Computed values

r²SCAN+rVV10 run on Sc₄As₂S₃ in #12 finished: mean atomic volume = 20.8 Å3/atom
r2SCAN run on MnCoIr₂ in #123 finished: mean atomic volume = 13.1 Å3/atom
r2SCAN run on Zn₃InGaN₄ in #215 finished: mean atomic volume = 12.9 Å3/atom
optB86b-vdW run on CuGeSbS₄ in #161 finished: mean atomic volume = 24.6 Å3/atom